Simulation summary

monoclinic Ga2O3, vanadium substituting for Ga, minimum-energy configuration at every charge state; r2SCAN (remark: the supercell may bias an open shell's anisotropy; not checked against measurements); dE_f/dε_∥ ((001) biaxial strain, tension positive, charge state +1, E_F = E_VBM): 19 meV/%; dE_f/dε (uniaxial stress ∥ [100], tensile ε > 0, q = +1, E_F = E_VBM): 21 meV/%
gaseous FeF(CO)3, name: tricarbonylfluoroiron; binary-encounter-Bethe (BEB) theory on G0W0 levels//ωB97X-D3(BJ) (remark: not checked against measurements; a ground state's spin is unsure); Maxwellian EII rate coefficient at kT_e = 2 eV: 3.3e-16 m³/s; Maxwellian EII rate coefficient at kT_e = 3 eV: 2.2e-15 m³/s; Maxwellian EII rate coefficient at kT_e = 5 eV: 1.4e-14 m³/s; Maxwellian EII rate coefficient at kT_e = 10 eV: 7.7e-14 m³/s
clean GaN(10-10) surface, C atom (bonded to O and Mo, and to N of the surface) of intact adsorbed Mo(CO)6, areal coverage of 1.01 per square nanometer; r2SCAN on r2SCAN+rVV10 geometries; ground-state Bader charge of C: 1.06 e
clean α-Al2O3(0001) surface, band of the antisymmetric Al-O stretch of O bonded to three Al and Hf (mixed with the symmetric Hf-O stretch of O bonded to three Al and Hf; Al-O stretch of O bonded to three Al and Hf; the higher in wavenumber of 2 such; one mode per cell) at the reacting site before the step HfCl3* → HfCl2* + Cl* (earlier: HfCl4 dissociates at its bond to Cl), in-plane cell area of 1.4 nm²; PBEsol (remark: not checked against measurements; other bonds also changed, which the equation doesn't show; rough, from few k-points); sum of the two in-plane components of the infrared intensity per cell: 120 km/mol
hydroxylated α-cristobalite SiO2(101) (single silanols, 4.9 OH/nm²), band of the antisymmetric N-H stretch of weakly hydrogen-bonded NH2 bonded to N (one mode per cell) at the reacting site after the step O-MoCl4* + N2H4 → O-MoCl3(NHNH2)* + HCl (earlier: MoCl5 binds at O-H and loses Cl as HCl), in-plane cell area of 1.6 nm²; PBEsol (remark: not checked against measurements; the product may have lower forms); IR intensity per cell with the field normal to the surface: 1.3 km/mol
the first transition state in the aqueous oxidation of the Si-H bond of Si(SiH3)3-H (a cluster model of silicon) by H2O2, 2 further explicit waters, etchant at 1 mol/L, multistep oxidation; at this point: Si-O forms; B3LYP-D4/C-PCM; Si(central)–H(leaving) bond length: 1.546 Å; imag. freq. (abs. value): 71 1/cm; silicon–oxygen separation along the forming bond: 2.191 Å; bond angle between the attacking and departing groups: 174 deg
hydroxylated (-111) face of monoclinic-phase HfO2 with singly coordinated OH at 2.3 nm⁻² and bridging OH at 2.3 nm⁻², band of the O-H stretch of OH bonded to Hf (one mode per cell) at the reacting site before the step O-H* + SiCl4 → O-SiCl3* + HCl, in-plane cell area of 1.3 nm²; PBEsol (remark: not checked against measurements); IR intensity per cell with the field normal to the surface: 10 km/mol
hydroxylated wurtzite ZnO(0001) surface with 5.6 OH per nm² in bridge sites, C atom (in C4H13N2OSn; bonded to 3 H and N; one of 4 alike) of the adsorbed product of the step O-Sn(NMe2)3* + H2O → O-Sn(NMe2)2(OH)* + HNMe2 (earlier: Sn(NMe2)4 binds at O-H and loses NMe2 as HNMe2), areal coverage of 0.92 per square nanometer; r2SCAN ΔSCF on r2SCAN+rVV10 geometries (remark: its lab check passed, but had no case like this; the slab has an unscreened polarization field; the slab's own field lowers the top's lines by roughly 0.2 eV against the substrate's; the product may have lower forms); C 1s binding energy (referenced to the vacuum level of the adsorbate-free surface, calibrated to one measured line): 288.73 eV